crystal & symmetry & functional & adsorption energy of H2O on a metal or metalloid ion [eV] & adsorption energy of NH3 on a metal or metalloid ion [eV] & adsorption energy of H2O on a metal or metalloid ion less that of NH3 [eV] \\
\hline
trigonal Ba$_3$ZnNb$_2$O$_9$ (01$\bar{1}$2) surface & #164 & r2SCAN meta-GGA & -0.89 & -0.71 & -0.18 \\